Task: estimate the RPA+rSE@PBEsol//r2SCAN+rVV10 result for TiCl4 on fluorinated α-Al2O3(0001) with 15.3 bridging F/nm² (intact molecule, surface coverage 0.73 nm^-2) (remark: not checked against measurements).
Answer: adsorption energy (negative if bound) -0.30 eV

Q: What does HSE06-D3//r2SCAN+rVV10 give for Si(100)-(2×1) with one Cl on each dimer atom and adsorbed N2H4 (intact molecule, surface coverage 0.85 nm^-2) (remark: not checked against measurements)?
A: The adsorption energy (negative if bound) is -0.34 eV.

Q: What does HSE06-D3//r2SCAN+rVV10 give for Co(CO)3(NO) adsorbate on a clean TiO2(101) substrate (anatase phase) (intact molecule, surface coverage 0.86 nm^-2) (remark: not checked against measurements)?
A: The adsorption energy (negative if bound) is -0.76 eV.

Task: estimate the RPBE-D3//r2SCAN+rVV10 result for iPrOH adsorbed on dried amorphous SiO2, with strained, exposed Si and 1.4 free OH per nm² (intact molecule, surface coverage 0.69 nm^-2) (remark: the same calculation in r2SCAN+rVV10 missed its lab check; one small patch, and a learned potential made the glass; the surface is metastable, as it has a lower form; at best metastable, as a reacted form is lower in r2SCAN+rVV10).
Answer: adsorption energy (negative if bound) -1.21 eV

Task: estimate the HSE06-D3//r2SCAN+rVV10 result for CO2 on the monoclinic HfO2(-111) facet, hydroxylated with 2.3 terminal and 2.3 bridging OH per nm² and carrying 2.3 H2O per nm² (intact molecule, surface coverage 0.76 nm^-2) (remark: not checked against measurements).
Answer: adsorption energy (negative if bound) -0.91 eV

Q: What does r2SCAN+rVV10 give for acetylacetone (enol) adsorbed on Ru(0001), with a full layer of H in fcc hollows (intact molecule, surface coverage 0.99 nm^-2) (remark: not checked against measurements)?
A: The adsorption energy (negative if bound) is -0.67 eV.

Q: What does RPBE//rev-vdW-DF2 give for atomic Br adsorbate/Mo(111) system (remark: the same calculation in rev-vdW-DF2 missed its lab check)?
A: The adsorption energy (negative if bound) is -3.54 eV and the formation energy (against HBr(g) and H2(g)) is -1.95 eV.

Q: What does HSE06-D3//r2SCAN+rVV10 give for PH3/Si0.5Ge0.5(100) with OH bonded to the dimer Si and H bonded to the dimer Ge, alternating from side to side along the row (intact molecule, surface coverage 0.82 nm^-2) (remark: not checked against measurements; one random arrangement of the alloy)?
A: The adsorption energy (negative if bound) is -0.40 eV.